| compound | system | functional | reaction enthalpy at 298 K [eV] |
|---|---|---|---|
| reaction Ru(cymene)(chd)(g) + 8 N2H4(g) → Ru(s) + 16 HCN(g) + 19 H2(g) | chd: 1,3-cyclohexadiene, cymene: p-cymene | CCSD(T) with measured sublimation enthalpies | 12.42 |